- BAs (space group I$\bar{4}$m2, No. 119), neutral oxygen interstitial, -0.8% biaxial strain in the (001) plane, 32-atom supercell: DFT-PBE max. displacement of host atoms 0.502 Å
- CuAl$_7$ (space group Pmmm, No. 47), neutral boron interstitial, 32-site supercell: DFT-PBEsol max. displacement of host atoms 0.164 Å
- NaCdP (space group P6$_3$mc, No. 186), neutral interstitial phosphorus, 24-site supercell: DFT-r2SCAN max. displacement of host atoms 0.368 Å
- Na$_3$PaF$_8$ (space group I4/mmm, No. 139), neutral interstitial protactinium, 24-site supercell: DFT-PBEsol max. displacement of host atoms 0.647 Å
- ScInO$_3$ (space group R32, No. 155), neutral interstitial scandium, 40-site supercell: DFT-PBEsol max. displacement of host atoms 3.023 Å
- ordered Cd$_{0.2}$Hg$_{0.8}$S (space group I$\bar{4}$m2, No. 119), neutral interstitial mercury, 30-site supercell: DFT-PBEsol max. displacement of host atoms 1.154 Å
- ordered Sn$_{0.75}$Si$_{0.25}$C (space group P$\bar{4}$3m, No. 215), neutral hydrogen interstitial, 32-site supercell: DFT-PBEsol max. displacement of host atoms 0.164 Å
- GeSi$_2$N$_4$ (space group Cc, No. 9), neutral hydrogen interstitial, 28-site supercell: DFT-PBEsol max. displacement of host atoms 0.127 Å
- cubic GaP, neutral interstitial phosphorus, 32-site supercell: DFT-r2SCAN max. displacement of host atoms 0.739 Å
- CsCl-type CsI, neutral interstitial cesium, 32-site supercell: DFT-PBE max. displacement of host atoms 1.350 Å
- ilmenite-type MgSiO$_3$, neutral hydrogen interstitial, 40-site supercell: DFT (LDA) max. displacement of host atoms 0.559 Å
- Ge$_5$Si (space group P6$_3$mc, No. 186), neutral lithium interstitial, 48-site supercell: DFT-PBE max. displacement of host atoms 0.070 Å
- 2H-CuInO$_2$, neutral interstitial copper, 32-site supercell: DFT-PBEsol max. displacement of host atoms 0.327 Å
- HfNCl (space group R$\bar{3}$m, No. 166), neutral interstitial hafnium, biaxial ε$_∥$ = +1.6%, (0001) plane in the ordered lattice's basis, cell size 24 atoms: PBE+D3(BJ) max. displacement of host atoms 0.167 Å
- ordered In$_{0.5}$Al$_{0.5}$As$_{0.5}$Sb$_{0.5}$ (space group R3m, No. 160), neutral hydrogen interstitial, 28-site supercell: DFT-PBEsol max. displacement of host atoms 0.336 Å
- β-HgS (space group F-43m), neutral Hg interstitial, 32-atom cell: DFT-PBEsol max. displacement of host atoms 1.409 Å
- B3N2P (space group Cm), neutral B vacancy (site 1 of 6), 36-atom cell: DFT-PBEsol max. displacement of host atoms 0.268 Å
- rutile-type RuO$_2$, neutral hydrogen interstitial, 24-site supercell: DFT-PBEsol max. displacement of host atoms 0.266 Å
- Na$_3$AuS$_2$ (space group R$\bar{3}$c, No. 167), neutral hydrogen interstitial, 24-site supercell: DFT-PBEsol max. displacement of host atoms 0.185 Å
- brunogeierite (GeFe$_2$O$_4$), neutral vacancy on the oxygen sublattice, 28-site supercell: DFT-PBEsol max. displacement of host atoms 0.305 Å
- SiC (space group P3m1, No. 156), neutral hydrogen interstitial, 40-site supercell: DFT-r2SCAN max. displacement of host atoms 0.137 Å
- ordered Ge$_{0.5}$SiSn$_{0.5}$C (space group I$\bar{4}$m2, No. 119), neutral vacancy on the silicon sublattice, 30-site supercell: DFT-r2SCAN max. displacement of host atoms 0.489 Å
- Au (space group Fm-3m), neutral N interstitial, 27-atom cell: DFT-PBE max. displacement of host atoms 0.241 Å
- ordered RuP$_{0.5}$Sb$_{0.5}$ (space group Pmn2$_1$, No. 31), neutral interstitial phosphorus, 32-site supercell: DFT-PBE max. displacement of host atoms 0.849 Å